Calculated properties

LAK on r²SCAN geometries predicts that an O atom (bonded to 1 Ga and 3 Zn; 2.74 Å from the defect) at interstitial H (charge -1; as H on metal; nearest metals Zn at 1.7 Å, In at 1.9 Å, Ga at 3.1 Å, Ga at 3.4 Å and Zn at 3.4 Å) in a-InGaZnO₄ (low density, 5.53 g/cc) (remark: such values missed their lab check; a learned potential made the glass; usually not the lowest form at this charge) has an electric quadrupole coupling constant C_Q of the O-17 nucleus of -2.26 MHz.